Computed values

crystal; space group; system; theory; theoretical band gap [eV]; experiment
GaSbCl₆; Cc, no. 9; -; HSE06; 4.4; -
Cs₂LiGaF₆; P-3m1, no. 164; -; HSE06; 9.0; -
Ga₃PSe₃; C222₁, no. 20; -; DD-RSH-CAM with spin-orbit coupling; 2.3; -
SnO; P2₁3, no. 198; start: r²SCAN; GW (G0W0 from r2SCAN); 3.2; SnO (P4/nmm): band gap 0.7 eV
Al₃VO₆; C2, no. 5; -; r2SCAN+U; 1.0; -
Ra₂AlNbO₆; Fm-3m, no. 225; -; r2SCANh; 4.3; -
NaCaLaF6; P3; -; HSE06; 9.6; -
ZnSc₂S₄ thiospinel; -; -; DD-r2SCANH with spin-orbit coupling; 1.7; band gap 2.1 eV (spinel)
Rb₂PtF₄; I4/mmm, no. 139; -; PBE; 2.5; -
Ca₂ZrO₄; P2₁/c, no. 14; -; r²SCAN; 4.5; -
K3BAs2; C2/c; -; HSE06; 2.1; -
USiB; P6₃/mmc, no. 194; no spin; r²SCAN; 0.0; -
SrZnBiH; P3m1; -; HSE06; 1.1; -
pyrite-type MgTe₂; -; -; HSE06; 1.9; -
Cs2Ta3I6Cl3; C2/m; -; HSE06; 1.6; -
Cs₆OI₂; Fm-3m, no. 225; -; r2SCAN+rVV10; 0.0; -